DFT results

One Kr atom in amorphous MgAl2O4 (at one cell's bottleneck, centred 0.8 Å from the nearest atom of the undisturbed glass, closest contact Kr to Al 2.43 Å, at the transition state) was studied in r2SCAN+rVV10 (remark: a learned potential made the glass; bonds of the glass change; a lower path may be missing), where its net Bader charge of the krypton atom equals -0.05 e, its maximum host-atom displacement equals 1.96 Å and its strain energy of the glass network equals 4.06 eV.